First-principles data

Task: estimate the harmonic transition-state theory on optB88-vdW//rev-vdW-DF2 result for (CH3)3CNH2(ads) → CH3C(CH2)(CH3)NH2(ads) + H(ads) on MeCp-covered Rh(111) (1.9 MeCp/nm²) (1.57 nm² surface supercell) (remark: the same calculation in rev-vdW-DF2 missed its lab check on clean surfaces' barriers; may be too fast, as any rise to the separated fragments isn't counted).
Answer: log10 of the forward rate constant in s⁻¹ at 200 °C 3.4, log10 of the forward rate constant in s⁻¹ at 300 °C 5.0 and log10 of the forward rate constant in s⁻¹ at 400 °C 6.1

Task: estimate the harmonic transition-state theory on r²SCAN+rVV10//rev-vdW-DF2 result for the decomposition of surface-bound CH3OH to surface-bound CH3O and H on Ru(0001) with 2.0 coadsorbed CH2CHCHCH2 per nm² (1.02 nm² surface supercell) (remark: the same calculation in rev-vdW-DF2 missed its lab check on clean surfaces' barriers).
Answer: log10 of the forward rate constant in s⁻¹ at 200 °C 9.0, log10 of the forward rate constant in s⁻¹ at 300 °C 9.7, log10 of the forward rate constant in s⁻¹ at 400 °C 10.1 and log10(k_rev/s⁻¹) at 300 °C, per site at unit coverages 3.4

Task: estimate the harmonic transition-state theory on optB88-vdW//rev-vdW-DF2 result for the reaction Ru(acac)2(CO)2* → Ru(acac)2(CO)* + CO* on Al-terminated RuAl(100) precovered with 22.3 Ru per nm² (1.61 nm² cell, acac: acetylacetonate) (remark: the same calculation in rev-vdW-DF2 missed its lab check on clean surfaces' barriers; the program warned about an electronic state; the search may have missed a lower arrangement of the layer; may be too fast, as any rise to the separated fragments isn't counted).
Answer: log10 of the forward rate constant in s⁻¹ at 200 °C 1.3, log10 of the forward rate constant in s⁻¹ at 300 °C 3.5, log10 of the forward rate constant in s⁻¹ at 400 °C 5.1 and log10 of the reactive sticking coefficient at 300 °C 0.0

Q: What does harmonic transition-state theory on RPBE//rev-vdW-DF2 give for fluorine-assisted abstraction Si2H6* + F* → SiH3SiH2* + HF* on Mo(110) precovered with 7.1 F per nm² (1.12 nm² surface supercell) (remark: the layer rearranges into a higher form than its reference, and a lower one may exist; an adsorbate has partly split; an adsorbed state may be short-lived; it may split as it lands; the barrier may be far too high, as the path may not begin at the reactant's lowest pose)?
A: The log10 of the site-normalized forward rate constant in s⁻¹ at unit coverages, 200 °C is -12.6, the log10 of the site-normalized forward rate constant in s⁻¹ at unit coverages, 300 °C is -8.0 and the log10 of the site-normalized forward rate constant in s⁻¹ at unit coverages, 400 °C is -4.8.

Q: What does harmonic transition-state theory on r²SCAN+rVV10//rev-vdW-DF2 give for the reaction SiH3SiH2SiH2* → SiH2SiH2* + SiH3* on Si-terminated HfSi(210) (axes b < c < a) (remark: the same calculation in rev-vdW-DF2 missed its lab check on barriers; an adsorbate has partly split; no saddle was found on the path)?
A: The log10 of the forward rate constant in s⁻¹ at 200 °C is 9.6, the log10 of the forward rate constant in s⁻¹ at 300 °C is 10.3 and the log10 of the forward rate constant in s⁻¹ at 400 °C is 10.9.

Task: estimate the harmonic transition-state theory on r²SCAN+rVV10//rev-vdW-DF2 result for the reaction Ni(CH2CHCH2)(Cp)* → Ni(CH2CHCH)(Cp)* + H* on Ni/Si-terminated NiSi(111) precovered with 2.6 N(CH3)2 per nm² (1.16 nm² cell) (remark: the same calculation in rev-vdW-DF2 missed its lab check on clean surfaces' barriers; the layer rearranges into a higher form than its reference, and a lower one may exist; the barrier may be too low, as DFT didn't follow the whole path; may be too fast, as any rise to the separated fragments isn't counted).
Answer: log10 of the forward rate constant in s⁻¹ at 200 °C 1.0, log10 of the forward rate constant in s⁻¹ at 300 °C 3.1 and log10 of the forward rate constant in s⁻¹ at 400 °C 4.7

Task: estimate the harmonic transition-state theory on RPBE//rev-vdW-DF2 result for Ir(CH2CHCH2)(CO)3* dissociation to Ir(CH2CHCH)(CO)3* + H* on O/Ir(111) with 7.4 O atoms/nm² (1.61 nm² surface supercell) (remark: a ligand is bound by another atom than usual; an adsorbed state may be short-lived; the barrier may be far too high, as the path may not begin at the reactant's lowest pose; may be too fast, as any rise to the separated fragments isn't counted).
Answer: log10 of the forward rate constant in s⁻¹ at 200 °C -2.1, log10 of the forward rate constant in s⁻¹ at 300 °C 0.6 and log10 of the forward rate constant in s⁻¹ at 400 °C 2.5

Q: What does harmonic transition-state theory on r²SCAN+rVV10//rev-vdW-DF2 give for the elementary step *SiBrCl → *SiCl + *Br on tetragonal-phase MoSi2(110) with mixed Mo/Si termination (remark: the same calculation in rev-vdW-DF2 missed its lab check on barriers)?
A: The log10 of the forward rate constant in s⁻¹ at 200 °C is 11.5, the log10 of the forward rate constant in s⁻¹ at 300 °C is 11.6, the log10 of the forward rate constant in s⁻¹ at 400 °C is 11.8 and the log10(k_rev/s⁻¹) at 300 °C, per site at unit coverages is 8.5.

Task: estimate the harmonic transition-state theory on optB88-vdW//rev-vdW-DF2 result for Cu(CH3C(CH2)CH3)* → Cu* + CH3C(CH2)CH3* on the Al/Cu-terminated θ-CuAl2(101) surface (remark: the same calculation in rev-vdW-DF2 missed its lab check on barriers).
Answer: log10 of the forward rate constant in s⁻¹ at 200 °C 6.9, log10 of the forward rate constant in s⁻¹ at 300 °C 7.8, log10 of the forward rate constant in s⁻¹ at 400 °C 8.4 and log10(k_rev/s⁻¹) at 300 °C, per site at unit coverages 8.5

Q: What does harmonic transition-state theory on r²SCAN+rVV10//rev-vdW-DF2 give for the surface reaction SiH3CH3(a) → CH3(a) + SiH3(a) on Si-terminated CoSi2(111) with Co preadsorbed at 5.4 atoms nm⁻² (1.12 nm² surface supercell) (remark: the same calculation in rev-vdW-DF2 missed its lab check on clean surfaces' barriers; may include the slab's own magnetism; an adsorbed state may be short-lived; it may split as it lands; only an estimate, as no saddle converged)?
A: The log10 of the forward rate constant in s⁻¹ at 200 °C is 5.7, the log10 of the forward rate constant in s⁻¹ at 300 °C is 6.7 and the log10 of the forward rate constant in s⁻¹ at 400 °C is 7.5.

Q: What does harmonic transition-state theory on optB88-vdW//rev-vdW-DF2 give for the reaction HCN* → CH* + N* on Si-terminated TaSi2(10-12) precovered with 7.9 Si per nm² (1.53 nm² cell) (remark: the same calculation in rev-vdW-DF2 missed its lab check on clean surfaces' barriers)?
A: The log10 of the forward rate constant in s⁻¹ at 200 °C is 1.7, the log10 of the forward rate constant in s⁻¹ at 300 °C is 3.7, the log10 of the forward rate constant in s⁻¹ at 400 °C is 5.1 and the log10 of the reactive sticking coefficient at 300 °C is -1.2.

Q: What does harmonic transition-state theory on optB88-vdW//rev-vdW-DF2 give for the reaction Al(N(CH3)2)2(EtCp)* → Al(N(CH3)2)(EtCp)* + N(CH3)2* on Al-terminated Ni2Al3(10-11) (remark: the same calculation in rev-vdW-DF2 missed its lab check on barriers; an adsorbate's ring lies on the surface, and has nearly left its metal; the barrier may be far too high, as the path may not begin at the reactant's lowest pose)?
A: The log10 of the forward rate constant in s⁻¹ at 200 °C is 5.0, the log10 of the forward rate constant in s⁻¹ at 300 °C is 6.5 and the log10 of the forward rate constant in s⁻¹ at 400 °C is 7.6.